Simulation summary

| crystal | space group | case | functional | result | measured |
|---|---|---|---|---|---|
| MoLiAsS | R3m | - | AFQMC on cohesion (with the RPA's size correction) | AFQMC cohesive energy 4.48 eV/atom | - |
| CuCr2V | P4/nmm | - | r2SCAN | formation energy 0.1 eV/atom | - |
| ordered ScSn0.5Ge0.5 | P6_3/mmc | - | r2SCAN | volume per atom 24 Å³/atom | - |
| Cr2Mn3Ge3O12 | Ia-3d | - | r2SCAN+U | bulk elastic modulus 151 GPa | - |
| Fe2SiO5 | I4_1/amd | - | r2SCAN+U | bulk elastic modulus 195 GPa | - |
| CuCd4O4H3Cl4 | P3m1 | - | r2SCAN | high-frequency dielectric constant ε_∞ (r2SCAN) 4.00 | - |
| Zn3Sb2As4 | Fd-3m | - | r2SCAN+rVV10 | crystal density 6.48 g/cc; ΔE vs. competing phases 262 meV/atom; cohesive energy 2.44 eV/atom; electronic density of states at the Fermi level N(E_F) 0.29 per eV per atom | - |
| Ca3TlN3 | P4/mmm | - | r2SCAN | bulk elastic modulus 79 GPa | - |
| Mo2B2O9 | Pm | - | r2SCAN | computed bandgap energy 2.1 eV | - |
| HfAg3 | Pmmn | - | r2SCAN | formation energy 0.0 eV/atom | - |
| stannite ZnCu2SiTe4 | - | - | r2SCAN+rVV10 | computed minimum direct band gap 0.61 eV | band gap 1.47 eV (tetragonal) |
| Ga4Cr2Lu | I4/mmm | double counting: fixed, bands: r2scan, kelvin: 600 | r2SCAN+DMFT at 600 K with a fixed double counting | DMFT magnetic-ion character of the band-edge states (lesser of the two edge values, 0 if there is no gap or a broad band defines it) 0.00 % | - |
| WTiN3 | Cm | - | r2SCAN | formation energy -1.0 eV/atom | - |
| Mn2Sr4NCl9 | I-42m | - | r2SCAN+U+rVV10 | largest atomic magnetic moment 3.75 μ_B; spontaneous magnetization 0.00 T; ferromagnetic stabilization energy relative to the lowest competing magnetic order -266 meV per magnetic atom | - |
| HfGa2ZnS6 | C2 | - | r2SCAN+rVV10 | total magnetic moment per atom 0.0 μB/atom | - |
| Ta3TiC | P2_1/m | - | r2SCAN | formation energy -0.4 eV/atom | - |